{"formula": "Mo(110) with a (2×1) overlayer of 0.5 ML O in threefold hollow sites", "case": "reaction HfCp(NMe2)3 → Hf(C5H5)(NMe2)2* + NMe2* (HfCp(NMe2)3 = (cyclopentadienyl)tris(dimethylamido)hafnium), 1.12 nm² of surface per supercell", "xc": "r²SCAN+rVV10", "remark": "crowded by its periodic images", "Bader charge on the reacting Mo atom in the transition state [e]": 0.70, "Bader charge on the reacting Hf atom in the transition state [e]": 2.47, "Bader charge on the reacting N atom in the transition state [e]": -1.19}